Compound  System  Method  Remark  ²⁷Al Fermi contact coupling A_iso [MHz]  ²⁷Al dipolar hyperfine coupling b (A∥ = a_iso + 2b) [MHz]
corundum (Al₂O₃)  Ptᵢ, charge +1, spin 1/2, about C1 symmetry, nucleus: Al with 4 O at 1.75 to 1.95 Å and 1 Pt at 2.19 Å, 2.19 Å from the atom with the most spin  DD-PBE0 on HSE06 geometries  the isotropic part lacks core polarization  -39.0  -0.89
wurtzite AlN  B_Al-Mg_Al pair, charge +1, spin 1, about Cs symmetry, nucleus: Al with 4 N at 1.87 to 1.91 Å, 6.03 Å from the atom with the most spin  r²SCAN on HSE06 geometries  the isotropic part lacks core polarization  -11.7  0.65